LaAu4Al8Si in I4/mmm | r²SCAN | ε1 at 633 nm 3.2 | dielectric loss factor ε″ at 633 nm wavelength 13
BaPt2ZnAl in I-4m2 | r²SCAN | ε1 at 633 nm -9.1 | dielectric loss factor ε″ at 633 nm wavelength 13
VMo5B4 in P4/m | r²SCAN | ε1 at 633 nm -4.1 | dielectric loss factor ε″ at 633 nm wavelength 22
CsZn3F9 in P6/mmm | r²SCAN | ε1 at 633 nm -0.74 | dielectric loss factor ε″ at 633 nm wavelength 1.6